wurtzite aluminium nitride (P63mc, No. 186), pair made of a lithium dopant on an aluminum site and a vacancy on the nitrogen sublattice, charge 0, spin 1/2, about Cs symmetry | PBEsol on HSE06 geometries | sum of Al atomic spin populations: 0.65 electrons | sum of Li atomic spin populations: 0.07 electrons | sum of N atomic spin populations: 0.28 electrons